Computed values

Formula	Symmetry	Functional	Result
ZrRu5Al4	P4/mmm	r2SCAN	zirconium electric field gradient (Vzz) -1.68 ×10²¹ V/m²; asymmetry parameter of the electric field gradient at Zr 0.00; absolute value of eQV_zz/h at the zirconium nucleus 7.13 MHz; maximum zirconium nuclear quadrupole resonance (NQR) frequency 2.14 MHz
B₄MnTi	P6/mmm, hexagonal	r2SCAN	titanium electric field gradient (Vzz) 2.41 ×10²¹ V/m²; asymmetry parameter of the electric field gradient at Ti 0.00; absolute value of eQV_zz/h at the titanium nucleus 14.4 MHz; maximum titanium nuclear quadrupole resonance (NQR) frequency 3.09 MHz; manganese electric field gradient (Vzz) 2.14 ×10²¹ V/m²; asymmetry parameter of the electric field gradient at Mn 0.00
La5Al2Sn	I4/mcm	r2SCAN	tin electric field gradient (Vzz) -4.53 ×10²¹ V/m²; asymmetry parameter of the electric field gradient at Sn 0.00
Ca2CuIn3	Pmm2	r2SCAN	copper electric field gradient (Vzz) 5.62 ×10²¹ V/m²; asymmetry parameter of the electric field gradient at Cu 0.11; absolute value of eQV_zz/h at the copper nucleus 29.9 MHz; maximum copper nuclear quadrupole resonance (NQR) frequency 15.0 MHz